Simulation summary

r²SCAN gives a defect pair of a Si vacancy and a substitutional Cl impurity at the C site in 4H-SiC (in its lowest form at each charge) (remark: not checked against measurements) a relaxation volume ΔV_rel of the -1 charge state, Fermi energy at the valence band edge of 8.0 Å^3, a relaxation volume of the defect with charge -1, electron chemical potential at the CBM of 7.6 Å^3, a change in formation energy per unit tensile biaxial strain in the (001) plane for charge state -1 with the Fermi level at the valence band maximum of -152 meV/%, a dE_f/dε for uniaxial stress ∥ [100] (ε > 0 in tension, q = -1, EF = E_VBM, min. over orientations) of -110 meV/% and a max. dE_f/dε over orientations (uniaxial stress ∥ [100], tensile ε > 0, q = -1, EF = E_VBM) of -36 meV/%.